First-principles data

r2SCAN+rVV10 predicts that SnSeS (space group P63mc) has a field gradient Vzz (Sn) of 0.68 ×10²¹ V/m², a field gradient's asymmetry (Sn) of 0.00, a field gradient Vzz (Se) of -5.67 ×10²¹ V/m², a field gradient's asymmetry (Se) of 0.00, a field gradient Vzz (S) of -5.90 ×10²¹ V/m² and a field gradient's asymmetry (S) of 0.00. r2SCAN+rVV10 predicts that C14H24AuKN2O6S2 (space group P-1) has a mean electron mass of 1.70 electron masses.